First-principles data

Σ87 (11 -7 2)[11-2] symmetric tilt grain boundary in bcc Ta / LAK + Landauer transport (remark: the same calculation in r2SCAN missed its lab check; may depend on the cell's size) / ASR (area-specific resistance) 0.821 fΩ m² / electron reflection coefficient R (mean) 57.4 % / Landauer conductance per unit area 0.6996 ×10¹⁵ S/m²
the Σ67 (337)[1-10] symmetric tilt grain boundary in fluorite NiSi2 / LAK + Landauer transport (remark: the same calculation in r2SCAN missed its lab check on pure metals' clean boundaries; a lower structure may exist; may depend on the cell's size) / ASR (area-specific resistance) 2.92 fΩ m² / electron reflection coefficient R (mean) 60.8 % / Landauer conductance per unit area 0.2080 ×10¹⁵ S/m²